formula  system  method  remark  result
bare W-terminated (0001) WC  reaction Ru(tmm)(CO)3 → C7H5O3Ru* + H* (by C-H scission; Ru(tmm)(CO)3 = tricarbonyl(trimethylenemethane)ruthenium), 0.88 nm² periodic slab, gas held at 10 Pa  transition-state theory on rev-vdW-DF2//r2SCAN+rVV10  this method missed its lab check on sticking probabilities; the adsorbed molecule has a nearly broken bond; with estimated vibrations  Arrhenius activation energy of the reaction from the adsorbed state at 250 °C 0.48 eV; decadic logarithm of the rate coefficient in s⁻¹ for reaction out of the adsorbed state at 250 °C 9.1
amorphous HfO2 with 6.7 OH per nm²  bis(cyclopentadienyl)dihydridomolybdenum adsorbed, 1.19 nm² cell  rev-vdW-DF2//r2SCAN+rVV10  not checked against measurements; one patch of a glass that a learned potential made  non-dissociative adsorption energy (negative if bound) -1.09 eV
a-Si₃N₄ with 4.3 NH₂/nm² and 4.3 NH/nm²  reaction [C5H7O2]* + Mo(C6H6)2 → [C5H7O2]Mo(C6H6)* + C6H6 at a full inhibitor layer of acetylacetone (enol) (bound by Hacac + NH2* → C5H7O2* + NH3; 3.4 per nm²), 1.16 nm² periodic slab, gas held at 10 Pa  transition-state theory on optB88-vdW//r2SCAN+rVV10  not checked against measurements; from a constrained structure, not a true saddle; its edge-sharing tetrahedra may be unusually reactive; one patch of a glass that a learned potential made; the slab has a lower form; the top may be a constrained point on the way into the layer; with estimated vibrations  Arrhenius activation energy of the reaction from the adsorbed state at 250 °C 1.53 eV; decadic logarithm of the rate coefficient in s⁻¹ for reaction out of the adsorbed state at 250 °C -2.5
bare Cu(111)  SiH3(NSi2H6) adsorbed on a full inhibitor layer of aniline (bound by aniline → C6H6N* + ½ H2; 5.4 per nm²), less one molecule per cell,, 1.48 nm² cell, gas at 10 Pa  transition-state theory on rev-vdW-DF2//r2SCAN+rVV10  not checked against measurements; with estimated vibrations  log10(θ) at adsorption-desorption equilibrium for the intact molecule, 250 °C, reactions ignored -9.7
W(110) with a (2×1) overlayer of 0.5 ML O in threefold hollow sites  reaction MoO2Cl2 → MoO2Cl* + Cl* at a full inhibitor layer of aniline (bound by aniline → C6H6N* + ½ H2; 3.5 per nm²), less one molecule per cell,, 1.70 nm² periodic slab, gas held at 10 Pa  transition-state theory on optB88-vdW//r2SCAN+rVV10  not checked against measurements; an unconfirmed saddle; the product can fall back, so it assumes a further step that takes 1 s; with estimated vibrations  base-10 logarithm of the per-site net rate in s⁻¹ at 250 °C, assuming no competing reactions -3.8; base-10 logarithm of the per-site net rate in s⁻¹ at 400 °C, assuming no competing reactions -2.8; base-10 logarithm of the per-site net rate in s⁻¹ at 550 °C, assuming no competing reactions -2.8
clean TiN(100)  reaction LaCp3 → La(C5H5)2* + C5H5* (LaCp3 = tris(cyclopentadienyl)lanthanum), 1.16 nm² surface unit cell  rev-vdW-DF2//r2SCAN+rVV10  not checked against measurements; the path was followed in a higher electronic state  energy of the adsorbed products relative to the separated reactants -0.72 eV
H/Si(100)-(2×1) at one H per dimer atom  reaction C4H10O3P* + H2O → BuPO3H2 + OH* at a full inhibitor layer of butylphosphonic acid (bound by BuPO3H2 + H* → PC4H10O3* + H2; 5.1 per nm²), 1.18 nm² surface unit cell  r2SCAN+rVV10  this method missed its lab check on layers' densities and losses  activation energy from the adsorbed state 1.03 eV; E_TS relative to the separated reactants 0.60 eV; energy of the adsorbed products relative to the separated reactants -0.60 eV; reaction energy from the separated reactants to the separated products 0.75 eV; byproduct desorption energy, E_des 1.35 eV
clean ruthenium (0001) surface  reaction Ir(MeCp)(chd) → Ir(chd)* + MeCp* (Ir(MeCp)(chd) = (1,3-cyclohexadiene)(methylcyclopentadienyl)iridium), 1.01 nm² surface unit cell  RPBE//r2SCAN+rVV10  not checked against measurements  E(adsorbed products) − E(separated reactants), with the surface annealed -1.02 eV